r²SCAN gives a dilute Sn dopant in Sc2RuAl3 (P6_3/mmc) (remark: it replaces Al) a dissolution energy at saturation of 0.62 eV and a ΔV of 6.2 Å³ per solute atom.

r²SCAN predicts that a dilute As dopant in NbCrGe (P-62m) (remark: it replaces Ge) has a dissolution energy at saturation of 0.29 eV and a ΔV of 0.4 Å³ per solute atom.

r²SCAN gives a dilute Al dopant in τ-Co23B6 (remark: it replaces Co) a dissolution energy at saturation of -0.08 eV and a ΔV of 0.9 Å³ per solute atom.

r²SCAN gives a dilute As dopant in HfRhGa (P-62m) (remark: it replaces Ga) a dissolution energy at saturation of 0.65 eV and a ΔV of 0.0 Å³ per solute atom.

r²SCAN predicts that a dilute Ga dopant in chromium monosilicide (CrSi) (P2_13) (remark: it replaces Si) has a dissolution energy at saturation of 0.45 eV and a ΔV of 4.5 Å³ per solute atom.

r²SCAN predicts that a dilute Mn dopant in Ni3In (P6_3/mmc) (remark: it replaces Ni) has a dissolution energy at saturation of 0.48 eV, a ΔV of 3.7 Å³ per solute atom and an impurity magnetic moment of 3.6 μB.

r²SCAN gives a dilute Zr dopant in AlB2-type yttrium disilicide (remark: it replaces Y) a dissolution energy at saturation of 0.98 eV and a ΔV of -7.8 Å³ per solute atom.

r²SCAN gives a dilute Cu solute in Nb3B3C (Cmcm) (remark: it replaces B) a dissolution energy at saturation of 1.45 eV and a ΔV of 8.2 Å³ per solute atom.

r²SCAN predicts that a dilute Al solute in YB6 (Pm-3m) (remark: it replaces Y) has a dissolution energy at saturation of 2.29 eV, a ΔV of 4.4 Å³ per solute atom and a strongest impurity–vacancy binding energy (vacancy on a neighbouring site) of 0.06 eV.

r²SCAN gives a dilute Al dopant in Pd3B (Pnma) (remark: it replaces B) a dissolution energy at saturation of 0.86 eV and a ΔV of 8.9 Å³ per solute atom.

r²SCAN+rVV10 predicts that a dilute Cu solute in CaAuBi (F-43m) (remark: it replaces Au) has a dissolution energy at saturation of 0.27 eV and a ΔV of -7.9 Å³ per solute atom.

r²SCAN gives a dilute Ta dopant in ScV2Al20 (Fd-3m) (remark: it replaces Al) a dissolution energy at saturation of 0.13 eV and a ΔV of -2.7 Å³ per solute atom.

r²SCAN predicts that a dilute Rh dopant in fct iron platinum (remark: it replaces Pt) has a dissolution energy at saturation of 0.03 eV, a ΔV of -0.7 Å³ per solute atom and an impurity magnetic moment of 0.8 μB.

r²SCAN gives a dilute As dopant in Ti3VN4 (Pm-3m) (remark: it replaces N) a dissolution energy at saturation of 4.28 eV and a ΔV of 14.3 Å³ per solute atom.

r²SCAN gives a dilute P dopant in beta-Mn3Al9Si (remark: it replaces Si) a dissolution energy at saturation of 1.22 eV and a ΔV of -2.9 Å³ per solute atom.

r²SCAN gives a dilute Al solute in Co3B (Pnma) (remark: it replaces Co) a dissolution energy at saturation of 0.43 eV and a ΔV of 1.8 Å³ per solute atom.

r²SCAN predicts that a dilute V dopant in D03 Cu3Al (remark: it replaces Cu) has a dissolution energy at saturation of 0.66 eV, a ΔV of 4.4 Å³ per solute atom and an impurity magnetic moment of 1.7 μB.

r²SCAN predicts that a dilute boron substitutional on nitrogen (BN) in Ti3SiN2 (P6_3/mmc) has a dissolution energy at saturation of 0.87 eV and a ΔV of 3.9 Å³ per solute atom.

r²SCAN predicts that a dilute Bi solute in Ta3Al2C (P4132) (remark: it replaces Al) has a dissolution energy at saturation of 2.87 eV and a ΔV of 7.2 Å³ per solute atom.

r²SCAN gives a dilute Au dopant in ordered Hf0.125Ti0.875N (Fm-3m) (remark: it replaces N) a dissolution energy at saturation of 4.62 eV and a ΔV of 16.5 Å³ per solute atom.

r²SCAN predicts that a dilute N solute on B's site in TaNiB2 (Pnma) has a dissolution energy at saturation of 3.97 eV and a ΔV of -0.1 Å³ per solute atom.

r²SCAN gives a dilute Al dopant in PbOsO3 (Fd-3m) (remark: it replaces Os) a dissolution energy at saturation of -0.13 eV and a ΔV of -3.9 Å³ per solute atom.

r²SCAN gives a dilute Ge dopant in L10 platinum manganese (remark: it replaces Mn) a dissolution energy at saturation of 1.00 eV and a ΔV of 2.2 Å³ per solute atom.

r²SCAN predicts that a dilute oxygen substitutional on boron (O_B) in CrB-type vanadium monoboride has a dissolution energy at saturation of 3.23 eV and a ΔV of 2.7 Å³ per solute atom.

r²SCAN gives a dilute Nb dopant in FeAl3Si2 (Pbcn) (remark: it replaces Al) a dissolution energy at saturation of 1.96 eV and a ΔV of 1.1 Å³ per solute atom.

r²SCAN gives a dilute Sb solute in FeNi3 (I4/mmm) (remark: it replaces Fe) a dissolution energy at saturation of 0.75 eV and a ΔV of 7.6 Å³ per solute atom.

r²SCAN predicts that a dilute Sb dopant in tetragonal SRO (I4/mcm) (remark: it replaces Ru) has a dissolution energy at saturation of 0.68 eV and a ΔV of 4.6 Å³ per solute atom.

r²SCAN gives a dilute boron substitutional on silicon (BSi) in B20 cobalt monosilicide a dissolution energy at saturation of 1.24 eV and a ΔV of -4.5 Å³ per solute atom.

r²SCAN predicts that a dilute Co dopant in Ti8CN7 (Fm-3m) (remark: it replaces Ti) has a dissolution energy at saturation of 1.57 eV, a ΔV of -0.6 Å³ per solute atom and an impurity magnetic moment of 2.0 μB.

r²SCAN predicts that a dilute Ir solute in WC-type MoN (P-6m2) (remark: it replaces Mo) has a dissolution energy at saturation of 3.46 eV and a ΔV of 3.4 Å³ per solute atom.

r²SCAN predicts that a dilute Ga dopant in C49 zirconium disilicide (remark: it replaces Si) has a dissolution energy at saturation of -0.12 eV and a ΔV of 1.6 Å³ per solute atom.

r²SCAN gives a dilute Si dopant in NaCl-type yttrium arsenide (remark: it replaces As) a dissolution energy at saturation of 0.85 eV and a ΔV of 0.4 Å³ per solute atom.